* O_B defect in a freestanding h-BN monolayer: r2SCAN+rVV10 (remark: the same atoms are lower as another defect; depends on the cell's size; not checked against measurements) neutral formation energy from O2 gas and α-B 7.75 eV
* In on Te's site in free-standing monolayer 2H-MoTe2: r2SCAN+rVV10 (remark: not checked against measurements) E_form of the neutral defect relative to elemental solid In and solid Te 2.38 eV
* substitutional defect H_S in an unsupported 1T-SnS2 sheet one monolayer thick: rev-vdW-DF2 (remark: not checked against measurements) neutral formation energy from H2 gas and α-S 1.86 eV
* F_O in free-standing monolayer SnO: HSE06 (remark: a lower bound, as the guest's own compounds aren't counted; not checked against measurements) formation energy of the neutral defect under Sn-rich conditions, with μ_F referenced to F2 gas -2.07 eV, formation energy of the neutral defect under O-rich conditions, with μ_F referenced to F2 gas 0.29 eV
* Mo on W's site beside O on Se's site in free-standing monolayer 2H-WSe2: r2SCAN+rVV10 (remark: a lower bound, as the guest's own compounds aren't counted; not checked against measurements) neutral-state formation energy ΔH_f (W-rich limit, Mo in equilibrium with bcc Mo and O with O2 gas) -2.95 eV, neutral-state formation energy ΔH_f (Se-rich limit, Mo in equilibrium with bcc Mo and O with O2 gas) -3.76 eV
* free-standing ML TiS3 with N incorporated on an interior S lattice site: HSE06 (remark: not checked against measurements) neutral formation energy from N2 gas and α-S 2.64 eV
* free-standing single layer of 1T-PtS2 with one adsorbed antimony atom: r2SCAN+rVV10 (remark: not checked against measurements) charge-neutral formation energy relative to the elemental solid of Sb 1.72 eV
* Si on Se's site in free-standing monolayer 1T-PtSe2: rev-vdW-DF2 (remark: a lower bound, as the guest's own compounds aren't counted; not checked against measurements) formation energy of the neutral defect under Pt-rich conditions, with μ_Si referenced to diamond-structure Si 0.38 eV, formation energy of the neutral defect under Se-rich conditions, with μ_Si referenced to diamond-structure Si 0.82 eV
* free-standing 2H-phase MoS2 monolayer with one S atom replaced by NO: HSE06 (remark: the same atoms are lower as another defect; not checked against measurements) formation energy when neutral (from N2 gas, O2 gas and α-S) 1.79 eV
* two adjacent Se vacancies across the layer in suspended single-layer 1T-SnSe2: HSE06 (remark: depends on the cell's size; not checked against measurements) charge-neutral formation energy relative to the elemental solid of Se 1.82 eV, defect formation energy in the neutral charge state, Sn-rich limit 0.61 eV, defect formation energy in the neutral charge state, Se-rich limit 1.82 eV
* H-adatom–W-vacancy complex in a free-standing 2H-WS2 monolayer: rev-vdW-DF2 (remark: not checked against measurements) formation energy when neutral (from H2 gas and bcc W) 6.11 eV
* free-standing 2H-MoSe2 monolayer with Si at the Mo site: rev-vdW-DF2 (remark: not checked against measurements) formation energy when neutral (from diamond-structure Si and bcc Mo) 3.72 eV